Computed values

Within r2SCAN, Sc4Se3S2 in C2/m is found to have a width of the clear window above the lowest plasmon of 0.00 eV, a width of the hyperbolic range of photon energy of 0.00 eV, a chroma C* of 20, a lightness L* of 43.9, a redness a* of 0.00 and a yellowness b* of -20.
Within r2SCAN, AlB2-type YB2 in P6/mmm is found to have a width of the clear window above the lowest plasmon of 0.00 eV, a width of the hyperbolic range of photon energy of 0.00 eV, a chroma C* of 6, a lightness L* of 65, a redness a* of 0.00 and a yellowness b* of 6.
Within r2SCAN, ThSiTe in I4/mmm is found to have a width of the clear window above the lowest plasmon of 0.00 eV, a width of the hyperbolic range of photon energy of 0.59 eV, a chroma C* of 8, a lightness L* of 69, a redness a* of -1 and a yellowness b* of -8.
Sr3Bi2O in Cmcm was studied in r²SCAN+rVV10, where its width of the clear window above the lowest plasmon equals 0.24 eV, its width of the hyperbolic range of photon energy equals 2.11 eV, its chroma C* equals 21, its lightness L* equals 67, its redness a* equals -2 and its yellowness b* equals 20.
Within r2SCAN, Y2AsO in Pmmn is found to have a width of the clear window above the lowest plasmon of 0.03 eV, a width of the hyperbolic range of photon energy of 0.48 eV, a chroma C* of 5, a lightness L* of 58.4, a redness a* of -5 and a yellowness b* of -1.
Within r²SCAN+rVV10, Sc2TiN3 in I4/mmm is found to have a width of the clear window above the lowest plasmon of 0.00 eV, a width of the hyperbolic range of photon energy of 0.00 eV, a chroma C* of 13, a lightness L* of 52, a redness a* of -9 and a yellowness b* of -10.
Within r2SCAN, LaSc2S4 in Cmcm is found to have a width of the clear window above the lowest plasmon of 0.00 eV, a width of the hyperbolic range of photon energy of 0.23 eV, a chroma C* of 11, a lightness L* of 47.7, a redness a* of -3 and a yellowness b* of -11.
Li2Sr2Nb3O10 in I4/mmm was studied in r²SCAN+rVV10, where its width of the clear window above the lowest plasmon equals 2.46 eV, its width of the hyperbolic range of photon energy equals 0.60 eV, its chroma C* equals 11, its lightness L* equals 35, its redness a* equals -3 and its yellowness b* equals -10.
ScNb2O6 in P21/c was studied in r2SCAN, where its width of the clear window above the lowest plasmon equals 2.40 eV, its width of the hyperbolic range of photon energy equals 0.05 eV, its chroma C* equals 12, its lightness L* equals 36, its redness a* equals -5 and its yellowness b* equals -11.
Within r2SCAN, Ho3SnTe2 in C2/m is found to have a width of the clear window above the lowest plasmon of 0.00 eV, a width of the hyperbolic range of photon energy of 0.00 eV, a chroma C* of 2, a lightness L* of 67, a redness a* of -1 and a yellowness b* of 2.
NaCd4O5 in Immm was studied in r²SCAN+rVV10, where its width of the clear window above the lowest plasmon equals 1.05 eV, its width of the hyperbolic range of photon energy equals 0.00 eV, its chroma C* equals 16, its lightness L* equals 33, its redness a* equals -4 and its yellowness b* equals -15.
Within r2SCAN, Bi12ScO20 in I23 is found to have a width of the clear window above the lowest plasmon of 0.06 eV, a width of the hyperbolic range of photon energy of 0.00 eV, a chroma C* of 4, a lightness L* of 50, a redness a* of -1 and a yellowness b* of -4.
CsNa6Hg4 in P4/mmm was studied in r2SCAN, where its width of the clear window above the lowest plasmon equals 0.00 eV, its width of the hyperbolic range of photon energy equals 0.00 eV, its chroma C* equals 30, its lightness L* equals 86, its redness a* equals -11 and its yellowness b* equals 27.
pyrochlore Y2Mo2O7 was studied in r2SCAN, where its width of the clear window above the lowest plasmon equals 0.00 eV, its width of the hyperbolic range of photon energy equals 0.00 eV, its chroma C* equals 9, its lightness L* equals 40, its redness a* equals -2 and its yellowness b* equals -8.9.
Within r2SCAN, K3Ta12O31 in Pm is found to have a width of the clear window above the lowest plasmon of 2.75 eV, a width of the hyperbolic range of photon energy of 0.51 eV, a chroma C* of 3, a lightness L* of 46, a redness a* of 0.00 and a yellowness b* of -3.
HfTi2N3 in Immm was studied in r2SCAN, where its width of the clear window above the lowest plasmon equals 0.00 eV, its width of the hyperbolic range of photon energy equals 0.00 eV, its chroma C* equals 48, its lightness L* equals 89, its redness a* equals -6 and its yellowness b* equals 47.
Bi5S7 in C2/m was studied in r2SCAN, where its width of the clear window above the lowest plasmon equals 0.00 eV, its width of the hyperbolic range of photon energy equals 0.00 eV, its chroma C* equals 7, its lightness L* equals 70, its redness a* equals -1 and its yellowness b* equals -7.
Within r2SCAN, Nd2BiO2 in I4/mmm is found to have a width of the clear window above the lowest plasmon of 0.47 eV, a width of the hyperbolic range of photon energy of 1.79 eV, a chroma C* of 46, a lightness L* of 53, a redness a* of 45 and a yellowness b* of 7.
ZnAl5O8 in F-43m was studied in r2SCAN, where its width of the clear window above the lowest plasmon equals 5.74 eV, its width of the hyperbolic range of photon energy equals 0.00 eV, its chroma C* equals 27, its lightness L* equals 11, its redness a* equals 21 and its yellowness b* equals -18.
Within r2SCAN, Ba6Sb3O2 in I4/mmm is found to have a width of the clear window above the lowest plasmon of 0.90 eV, a width of the hyperbolic range of photon energy of 0.00 eV, a chroma C* of 5, a lightness L* of 56, a redness a* of -4 and a yellowness b* of -3.
Ga11S16 in P-4m2 was studied in r2SCAN, where its width of the clear window above the lowest plasmon equals 1.84 eV, its width of the hyperbolic range of photon energy equals 0.00 eV, its chroma C* equals 6, its lightness L* equals 54, its redness a* equals -1 and its yellowness b* equals -6.
Within r²SCAN+rVV10, Ac5GeTe4 in I4/m is found to have a width of the clear window above the lowest plasmon of 0.00 eV, a width of the hyperbolic range of photon energy of 0.00 eV, a chroma C* of 8, a lightness L* of 52.7, a redness a* of 6 and a yellowness b* of -5.
Within r2SCAN, La3Al2O7 in I4/mmm is found to have a width of the clear window above the lowest plasmon of 0.03 eV, a width of the hyperbolic range of photon energy of 0.42 eV, a chroma C* of 10, a lightness L* of 38, a redness a* of 6 and a yellowness b* of -8.
Within r2SCAN, Sr3Os2O9 in R-3m is found to have a width of the clear window above the lowest plasmon of 0.00 eV, a width of the hyperbolic range of photon energy of 0.00 eV, a chroma C* of 20, a lightness L* of 42, a redness a* of -11 and a yellowness b* of -16.